Computed values

| Formula | Symmetry | Functional | Remark | Energy of mixing from C and Ge in the Fd-3m structure [meV/atom] |
|---|---|---|---|---|
| GeC3 | P-4m2 | r²SCAN | doubtful: the cell and its end members may not have kept one structure | 825.9 |
| GeC7 | P-43m | WC | doubtful: it includes the strain energy of another functional's geometry | 703.3 |